- HfZrO4 (Pc), Mg on Hf's site next to a vacancy of O, polar orthorhombic phase, Hf and Zr in alternate (001) planes, charge +1, spin 1/2, on the O site with 2 Hf and 1 Zr at a mean 2.11 Å, about C1 symmetry, nucleus: O with 2 Hf at 2.15 to 2.22 Å and 2 Zr at 2.20 to 2.22 Å, 2.73 Å from the atom with the most spin: r2SCAN on HSE06 geometries (remark: this charge is never the stable one; in a test radical the isotropic part was over 25% off the all-electron value) ¹⁷O Fermi contact term -2.78 MHz, anisotropic ¹⁷O hyperfine coupling constant b (A∥ = a + 2b) -3.93 MHz
- C on O's site with added H near the interface of amorphous SiO2 on β-Ga2O3(-201), 3.2 Å into the β-Ga2O3 from interface 1: HSE06 hybrid DFT (remark: one site in one model; the passivant doesn't stay bonded at the defect; its depth differs with its charge; not checked against measurements) binding energy (positive if bound) relative to interstitial H 5.2 Å into the β-Ga2O3 (Fermi level at the CBM of β-Ga2O3) 0.41 eV
- one H2O molecule on free-standing monolayer h-BN with a triangular 16-atom hole (ten B and six N) whose 12 rim atoms are replaced by O, the relaxed defect's two sides differ, and one is called the upper, at the transition state for passing through: r2SCAN+rVV10 ν<sub>harm</sub> of the permeant's 7th highest vibration with the membrane immobilised 122 1/cm
- MoF<sub>6</sub> adsorbed on the Si-terminated Mo<sub>3</sub>Si(110) surface pre-covered by 14.8 H nm⁻², simulation cell of 1.35 nm² in the surface plane: rev-vdW-DF2 (remark: this method missed its lab check on clean surfaces) adsorption energy, with more negative values meaning stronger binding -1.85 eV, ΔE<sub>ads</sub> relative to the clean surface (positive = weaker adsorption) 0.12 eV
- gas-phase proton-transfer reaction SiHCl<sub>3</sub> + CH<sub>3</sub>C(O)OH → SiHCl<sub>2</sub>OC(CH<sub>3</sub>)(O) + HCl: r2SCAN-D4//ωB97X-D3(BJ) ΔH of reaction at 298 K 0.5 kJ/mol
- gas-phase dissociation TeMe(NEt2)⁺ → Te(NEt2) + CH3⁺: ωB97M-V//ωB97X-D3(BJ) (remark: not checked against measurements; the ion is at best metastable) reaction energy for dissociation at 0 K 4.80 eV
- SiCl<sub>4</sub>* → SiCl<sub>3</sub>* + Cl*, Co/Si-terminated CoSi(100), 1.3 iPr-amd nm⁻² precoverage, 1.56 nm² cell, iPr-amd: N,N'-diisopropylacetamidinate: harmonic transition-state theory on rev-vdW-DF2 (remark: this method missed its lab check on clean surfaces' barriers; DFT didn't follow the whole path; may be too fast, as any rise to the separated fragments isn't counted) log10(k<sub>1</sub>/s⁻¹), forward step, T = 200 °C 7.4, log10(k<sub>1</sub>/s⁻¹), forward step, T = 300 °C 8.3, log10(k<sub>1</sub>/s⁻¹), forward step, T = 400 °C 8.9
- rock salt AlN with Y on 16.7% of the cation sites, stress-free, one quasi-random Al40Y8N48 cell: GGA-PBEsol (remark: the same calculation in r2SCAN+rVV10 missed its lab check) E − E<sub>wz</sub> 231.2 meV per formula unit
- silver at the symmetric [-111] tilt boundary Σ7 (321) of fcc iridium, dopant on Ir site, 3.62 dopant atoms/nm²: PBEsol with spin–orbit coupling + Landauer transport (remark: the same calculation in r2SCAN missed its lab check on pure metals' clean boundaries; the solute changed the boundary's structure; the functionals differ widely on the added resistance; may not be converged) additional specific resistance due to the solute -0.036 fΩ m², RA product 0.707 fΩ m², mean electron reflection probability 57.4 %, ballistic Landauer conductance per unit area 0.8127 ×10¹⁵ S/m²
- amorphous 10:1:1 indium-gallium-zinc oxide, In atom (bonded to 4 O; to 5 O without the defect; 3.63 Å from the defect) at an O vacancy (charge +2; the missing O was bonded to 2 In and 1 Zn; nearest metals Zn at 1.7 Å, In at 2.5 Å, In at 2.6 Å, In at 3.4 Å and In at 3.5 Å): HSE06 on r2SCAN geometries (remark: such values missed their lab check, which had only other elements; a learned potential made the glass) nuclear quadrupole interaction constant C_Q(¹¹⁵In) -307 MHz
- MgO, pair made of an O vacancy defect and a substitutional N impurity at the O site, charge 0, spin 1/2, about C2v symmetry, nucleus: Mg with 5 O at 2.02 to 2.09 Å, with the most spin, mean of 2 alike: HSE06 hybrid DFT (remark: the isotropic part lacks core polarization) ²⁵Mg isotropic hyperfine coupling constant -13.8 MHz, anisotropic ²⁵Mg hyperfine coupling constant b (A∥ = a + 2b) -1.58 MHz
- In-Zn-O in the amorphous phase (In:Zn at. ratio 1:3), H atom (neighbours In at 1.73 Å (which has 5 O), Zn at 1.73 Å (3 O); nearest O at 2.23 and 2.53 Å) at an O vacancy with one H 3.4 Å away (charge -1; as H on metal; the missing O was bonded to 3 In and 1 Zn; the metals nearest to the vacant site are In at 1.7 Å, Zn at 2.0 Å, Zn at 2.2 Å, Zn at 2.7 Å and Zn at 3.0 Å): LAK on r2SCAN geometries (remark: such values missed their lab check, which had only other elements; a learned potential made the glass; it may ionize in a larger cell; metals trap two of the electrons, and in HSE06 such forms are almost never as stable as charge +1) ²H QCC (C_Q) 0.085 MHz, EFG asymmetry parameter η 0.18